Computed values

We ran PBEsol ΔSCF on HSE06 geometries on a Si atom (bonded to 4 O at 1.58 to 1.81 Å; 3.9 Å from the defect's centre; 3.0 Å into the amorphous SiO2 from the interface) at an O vacancy (charge +1; spin moment 1 μB; 4.6 Å into the amorphous SiO2 from the interface) in a stack of SiO2 on (1-100) 4H-SiC (remark: atoms' shifts narrowly missed their lab check; one small model of the interface; atoms move off their sites; the frozen core made Si's shifts 12% too large in test molecules; includes this model's interface dipole; not converged with the cell's size) and found that its initial-state component of the Si 2p binding-energy shift, referenced to the average peak position inside pristine 4H-SiC is 2.06 eV.
When a Si atom (bonded to 1 O at 1.62 Å, 1 N at 1.75 Å and 2 Si at 2.30 to 2.39 Å; 1.8 Å from the defect's centre; 0.8 Å into the Si0.75Ge0.25 from the interface) at an N dangling bond (backed by two Si) (charge 0; spin moment 1 μB; 0.2 Å into the Si0.75Ge0.25 from the interface) in a stack of nitrided SiO2 on Si-lattice-matched strained Si0.75Ge0.25(110) is calculated with PBEsol ΔSCF on HSE06 geometries (remark: atoms' shifts narrowly missed their lab check; one small model of the interface; the defect has rebonded away from its first site; the frozen core made Si's shifts 12% too large in test molecules), the ΔEB^initial(Si 2p) vs. the same atom without the defect is 0.52 eV and the contribution of final-state screening to the silicon 2p XPS shift compared with the same atom without the defect is 0.18 eV.